r2SCAN+U run on triclinic TaV2O6 in P1, No. 1 finished: antiferromagnetic ordering temperature = 41 K, magnetic ordering temperature in the mean-field approximation = 97 K, TCW = 23 K, magnon bandwidth = 55 meV, maximum spin wave speed c_max = 2.6 km/s, magnon velocity (minimum) = 0.72 km/s
r2SCAN+U run on monoclinic KCrSnO4 in Pm, No. 6 finished: antiferromagnetic ordering temperature = 29 K, magnetic ordering temperature in the mean-field approximation = 75 K, TCW = 31 K, magnon bandwidth = 23 meV, maximum spin wave speed c_max = 3.0 km/s